{"formula": "amorphous InGaZnO4 surface with 6.9 OH groups per nm²", "case": "band of the Ga-O stretch of OH bonded to Ga (one mode per cell) at the reacting site after the step O-SiH2(NHtBu)* + H2O → O-SiH2(OH)* + tBuNH2 (earlier: SiH2(NHtBu)2 binds at O-H and loses NHtBu as tBuNH2), slab model with a cell area of 1.2 nm²", "xc": "PBEsol", "remark": "such values missed their lab check in r2SCAN+rVV10; one small patch, and a learned potential made the glass; the product may have lower forms", "harmonic wavenumber [cm-1]": 599}
{"formula": "a 2-atom Zn cluster on Rh(111)", "case": "lowest form found, unreacted with the surface", "xc": "PBEsol", "remark": "the same calculation in r2SCAN+rVV10 missed its lab check", "binding energy per atom against isolated adatoms (positive if bound) [eV]": 0.03, "energy to detach one atom as an isolated adatom [eV]": 0.07, "energy per atom relative to the bulk metal [eV]": -0.45, "binding energy per atom against free atoms (positive if bound) [eV]": 2.04}
{"formula": "amorphous In-Zn-O with In:Zn = 2:1", "case": "O atom (bonded to 4 In; 2.46 Å from the defect) at interstitial H (charge +1; as a hydroxyl; nearest metals In at 2.6 Å, Zn at 2.6 Å, In at 2.7 Å, In at 2.7 Å and In at 3.0 Å)", "xc": "HSE06 on r2SCAN geometries", "remark": "such values missed their lab check; a learned potential made the glass; includes a lasting rearrangement of the glass", "quadrupole coupling C_Q of ¹⁷O [MHz]": -2.02}
{"formula": "amorphous phase of In-Ga-Zn-O with 1:1:4 cation stoichiometry", "case": "Zn atom (neighbours O at 1.89, 1.92 and 2.05 Å; nearest metal Ga at 2.87 Å; 2.05 Å from the defect) at an O vacancy with one H 2.5 Å away (charge 0; as H on metal; the missing O was bonded to 1 In, 1 Ga and 2 Zn; the metals nearest to the vacant site are Ga at 1.8 Å, Zn at 2.1 Å, In at 2.4 Å, Zn at 2.5 Å and Ga at 3.3 Å)", "xc": "LAK on r2SCAN geometries", "remark": "a learned potential made the glass; this form is never the stable one in HSE06", "net s spin on the atom (in its PAW sphere) [electrons]": 0.011, "net p spin on the atom (in its PAW sphere) [electrons]": 0.032, "net d spin on the atom (in its PAW sphere) [electrons]": 0.017}
{"formula": "α-cristobalite SiO2(101) slab terminated by 4.9 single Si–OH groups per nm² of surface", "case": "etch step (*CH2)SiF3 + HF(g) + NH3(g) → *CH3 + NH3(g) + SiF4(g) (HF breaking the last Si-C back bond, with NH3 as the proton's relay), lateral cell size: 1.63 nm²", "xc": "r2SCAN+rVV10", "remark": "not checked against measurements; a proton is already shared or passed in the adsorbed state", "co-adsorption energy of both molecules before reaction (negative if bound) [eV]": -1.70}
{"formula": "hydroxylated α-Al2O3(0001) surface bearing 15.3 bridging OH per nm²", "case": "reaction O-AlMe(OiPr)* + N2O → O-Al(OMe)(OiPr)* + N2 (oxidant's insertion; following O-H* + AlMe2(OiPr) → O-AlMe(OiPr)* + CH4; the grafted Al is bonded to one O and one OH of the surface), computational cell spanning 1.37 nm^2", "xc": "transition-state theory on HSE06-D3(BJ)//r2SCAN+rVV10", "remark": "not checked against measurements", "log10 of the rate of crossing the barrier in s⁻¹ (from the gas at 1 Torr, per free site, 100 °C)": -17.6, "log10 of the rate of crossing the barrier in s⁻¹ (from the gas at 1 Torr, per free site, 200 °C)": -13.4, "log10 of the rate of crossing the barrier in s⁻¹ (from the gas at 1 Torr, per free site, 300 °C)": -10.6, "log10 of the rate of crossing the barrier in s⁻¹ (from the gas at 1 Torr, per free site, 400 °C)": -8.6, "log10 of the rate constant of crossing the barrier in s⁻¹ (from the adsorbed state, 100 °C)": -12.8, "log10 of the rate constant of crossing the barrier in s⁻¹ (from the adsorbed state, 200 °C)": -7.7}
{"formula": "monoclinic ZrO2", "sg": "P21/c", "case": "Si on Zr's site next to interstitial H, charge 0, spin 1/2, about C1 symmetry, nucleus: O with 1 H at 1.00 Å and 3 Zr at 2.17 to 2.26 Å, 2.92 Å from the atom with the most spin", "xc": "HSE06", "remark": "this charge is never the stable one", "isotropic ¹⁷O hyperfine coupling a [MHz]": -66.0, "axial ¹⁷O hyperfine coupling b (A∥ = a + 2b) [MHz]": -14.4, "quadrupole coupling eQVzz/h of ¹⁷O [MHz]": -5.62, "field-gradient asymmetry η": 0.03, "net spin on the atom (in its Voronoi cell) [electrons]": 0.081, "net s spin on the atom (in its PAW sphere) [electrons]": 0.008}
{"formula": "C₃≡Si• centre near the nitrided SiO2/4H-SiC interfaces on the polar faces", "case": "0.7 Å into the 4H-SiC from interface 1, the Si face, (0001), of 4H-SiC against nitrided SiO2, total charge -1, reaction: Si-H + H in a bond of the channel → bare Si + H2", "xc": "r2SCAN", "remark": "one path at one site in one model; only one step of a longer route, starting from an intermediate; only H's modes are counted; the same calculation in HSE06 missed its lab check", "zero-point correction to the forward barrier (with hydrogen) [eV]": -0.064, "zero-point correction to the forward barrier (with deuterium) [eV]": -0.045, "zero-point correction to the reverse barrier (with hydrogen) [eV]": -0.003, "zero-point correction to the reverse barrier (with deuterium) [eV]": -0.002, "zero-point correction to the reaction energy (with hydrogen) [eV]": -0.061, "zero-point correction to the reaction energy (with deuterium) [eV]": -0.043}